Calculated properties

Sr-doped monoclinic HfO2 (P21/c) with Sr on 6.25% of cation sites and charge-compensating vacancies on 3.12% of O sites, ε_xx = ε_yy = 0% referred to the polar phase's (001) plane, this phase's own lowest-energy orientation, one SQS realization, Hf30Sr2O62; HSE06 on r2SCAN+rVV10 geometries (remark: not checked against measurements); highest occupied level relative to that of the polar Pca2_1 film, aligned at the anions 0.08 eV; CBM position referenced to the CBM of the polar Pca21 film, using anion alignment -0.09 eV
first intermediate of Si-O bond rupture in Si(OSiH3)(OH)F-OSiH3 (cluster representation of SiO2) by HF2⁻ and NH4⁺ in water, 3 further explicit waters, etchant at 1 mol/L, its parts already together, associative path; at this point: adduct; B3LYP-D4/C-PCM; Si(central)–O(leaving) bond length 1.673 angstrom